harmonic transition-state theory on optB88-vdW//rev-vdW-DF2 predicts that the N₂H₄* + Cl* → NH₂NH* + HCl* step on the (211) surface of Rh (remark: the same calculation in rev-vdW-DF2 missed its lab check on barriers; freeing the products takes more than this barrier; a reactant or product has no intact minimum) has a 200 °C forward rate constant per site at unit coverages, log10(k/s⁻¹) of -1.9, a 300 °C forward rate constant per site at unit coverages, log10(k/s⁻¹) of 0.9 and a 400 °C forward rate constant per site at unit coverages, log10(k/s⁻¹) of 2.9.
harmonic transition-state theory on optB88-vdW//rev-vdW-DF2 predicts that the reaction Ru(EtCp)2* + H* → Ru(EtCp)* + EtCpH* on Ru(0001) (EtCpH: 1-ethylcyclopentadiene) (remark: the same calculation in rev-vdW-DF2 missed its lab check on barriers; the path may rise further; only an estimate, as no saddle converged) has a 200 °C forward rate constant per site at unit coverages, log10(k/s⁻¹) of -2.7, a 300 °C forward rate constant per site at unit coverages, log10(k/s⁻¹) of 0.0, a 400 °C forward rate constant per site at unit coverages, log10(k/s⁻¹) of 1.9 and a log10 of the backward rate constant in site⁻¹ s⁻¹ at 300 °C and unit coverages of -13.3.
harmonic transition-state theory on r2SCAN+rVV10//rev-vdW-DF2 gives dissociation of adsorbed SiO into O* and Si* on Mo(110) at an O precoverage of 10.7 nm⁻² (slab cell with a surface area of 1.12 nm²) (remark: the same calculation in rev-vdW-DF2 missed its lab check on clean surfaces' barriers; the layer has a lower arrangement that the search missed; the saddle has no imaginary mode on a rigid slab; the layer rearranges into a higher form than its reference, and a lower one may exist) a log10 of the rate constant of the forward reaction in s⁻¹ at 200 °C of 4.9, a log10 of the rate constant of the forward reaction in s⁻¹ at 300 °C of 6.2, a log10 of the rate constant of the forward reaction in s⁻¹ at 400 °C of 7.2 and a log10 of the backward rate constant in site⁻¹ s⁻¹ at 300 °C and unit coverages of 3.0.
harmonic transition-state theory on r2SCAN+rVV10//rev-vdW-DF2 gives the step acac → CH₃C(O)CC(CH₃)O + H with all species adsorbed on iridium (111) (acac: acetylacetonate) (remark: the same calculation in rev-vdW-DF2 missed its lab check on barriers) a log10 of the rate constant of the forward reaction in s⁻¹ at 200 °C of 9.2, a log10 of the rate constant of the forward reaction in s⁻¹ at 300 °C of 10.0, a log10 of the rate constant of the forward reaction in s⁻¹ at 400 °C of 10.5 and a log10 of the backward rate constant in site⁻¹ s⁻¹ at 300 °C and unit coverages of 4.0.